Calculated properties

We ran WC on the (100) tetragonal ScPd₅Ag₂ surface (I4/mmm) (film thickness 4.0 Å) (remark: doubtful: it includes the strain energy of another functional's geometry) and found that its surface energy per unit area is 1.7 J/m².

We ran SevenNet-l3i5 (machine-learned potential) on neutral sulfur on the copper site (S_Cu) in trigonal SrCu₂GeS₄ (P3₂21) (pure-element reservoirs, 24-atom supercell) and found that its energy of formation is 1.3 eV.

We ran DFT-HSE06 on monoclinic CuAgZnZrSe₄ (C2) and found that its optical transition energy (median) is 4.710 eV.

We ran PET-MAD-S 1.6 (machine-learned potential) on neutral selenium on the silicon site (Se_Si) in tetragonal ThSiSe (I4/mmm) (pure-element reservoirs, 30-atom supercell) and found that its energy of formation is -1.8 eV.

We ran DFT-r2SCAN on a neutral Zn vacancy (next to 1 Ir, 1 La and 12 Zn) in LaIrZn11 (P-1) (26-atom cell, from the pure elements) and found that its energy of formation is 1.1 eV.

We ran DFT-PBEsol on orthorhombic HfTe₃Se (Ama2) and found that its density of states N(E) averaged over approximately EF ± 0.4 eV is 0.276 states/eV per atom, its Voigt–Reuss–Hill shear modulus is 25.45 GPa, its isotropic Young's modulus in the Voigt–Reuss–Hill (VRH) scheme is 59.37 GPa, its highest zone-center phonon frequency of the computed cell is 184.6 cm-1, its excess enthalpy over a mechanical mixture of P4/mcc HfTe₄ and P4/mcc HfSe₄ is 3.764 meV per atom and its Poisson's ratio νH in the Hill approximation is 0.167.

We ran HSE03 on a 2D sheet of trigonal CdI₂ (P-3m1) (4L) and found that its ionization potential is 6.9 eV.

When orthorhombic Ag₂In₃Sn₃ (C222) is calculated with DFT-PBEsol, the cell volume per atom is 23 Å³/atom.

When a neutral Te vacancy in MoCu3Te4 (P-43m) (32-atom cell) is calculated with DFT-r2SCAN, the density of states N(E) averaged over approximately EF ± 0.4 eV is 0.593 states/eV per atom.

We ran DFT-r2SCAN on Ca8Pd5AuZn2 (Fmm2) and found that its calculated density is 5.037 g/cm³, its mean NN distance is 2.847 angstrom, its unit-cell parameter a is 8.141 angstrom, its lattice constant b is 8.772 angstrom, its c lattice constant is 21.80 angstrom and its mean Au–neighbor distance (2 nearest neighbors) is 2.781 angstrom.

We ran DFT-PBEsol on neutral sodium on the ruthenium site (Na_Ru) in monoclinic NaSr₂RuO₆ (P2₁/c) (pure-element reservoirs, 40-atom supercell) and found that its energy of formation is 8.6 eV.

We ran AM05+U on orthorhombic LaTiO₃ (Pnma) and found that its density of states N(E) averaged over approximately EF ± 0.4 eV is 0.475 states/eV per atom.